{"compound": "barium tantalum oxide (Ba5Ta4O15)", "space_group": "No. 166", "method": "HSE06 hybrid DFT", "theoretical smallest valence-to-conduction band separation at the same k-point [eV]": 4.43, "volumetric mass density [g/cm^3]": 7.68, "decomposition energy ΔE_d (compound minus competing phases) [meV atom⁻¹]": 43}
{"compound": "calcium molybdenum sulfide (CaMo3S4)", "space_group": "No. 2", "method": "HSE06 hybrid DFT", "theoretical smallest valence-to-conduction band separation at the same k-point [eV]": 2.07, "theoretical SOC-corrected band gap [eV]": 1.88}
{"compound": "sodium lithium tungsten oxide (Na3LiWO5)", "space_group": "No. 2", "method": "r2SCAN meta-GGA", "theoretical smallest valence-to-conduction band separation at the same k-point [eV]": 3.95}
{"compound": "SnTa2O6", "space_group": "C2/c", "method": "HSE06 hybrid DFT", "theoretical smallest valence-to-conduction band separation at the same k-point [eV]": 3.09, "theoretical SOC-corrected band gap [eV]": 3.03}
{"compound": "Ca2Ge", "space_group": "Fm-3m", "method": "HSE06 hybrid DFT", "theoretical smallest valence-to-conduction band separation at the same k-point [eV]": 1.08}
{"compound": "lutetium tungsten oxide (Lu2WO6)", "space_group": "No. 13", "method": "HSE06 hybrid DFT", "theoretical smallest valence-to-conduction band separation at the same k-point [eV]": 4.75, "theoretical SOC-corrected band gap [eV]": 4.66}
{"compound": "SrGdAlO4", "space_group": "Cmcm", "method": "HSE06 hybrid DFT", "theoretical smallest valence-to-conduction band separation at the same k-point [eV]": 4.72}
{"compound": "LiSr5Ag5Mn(AsO4)6", "space_group": "No. 1", "method": "HSE06 hybrid DFT", "theoretical smallest valence-to-conduction band separation at the same k-point [eV]": 2.59}
{"compound": "sodium lithium bismuth selenide (NaLiBi2Se4)", "space_group": "No. 166", "method": "HSE06 hybrid DFT", "theoretical smallest valence-to-conduction band separation at the same k-point [eV]": 1.67}
{"compound": "strontium calcium oxide (SrCa4O5)", "space_group": "No. 87", "method": "HSE06 hybrid DFT", "theoretical smallest valence-to-conduction band separation at the same k-point [eV]": 5.23}
{"compound": "SrAgCuGeS4", "space_group": "No. 82", "method": "HSE06 hybrid DFT", "theoretical smallest valence-to-conduction band separation at the same k-point [eV]": 2.08, "theoretical SOC-corrected band gap [eV]": 1.86}
{"compound": "pyrite-type MgSe2", "space_group": "Pa-3", "method": "HSE06 hybrid DFT", "theoretical smallest valence-to-conduction band separation at the same k-point [eV]": 2.86, "theoretical SOC-corrected band gap [eV]": 2.62}